Computed values

HfCoNiSi3 in #160 by PBEsol → volume 14.3 Å³ per atom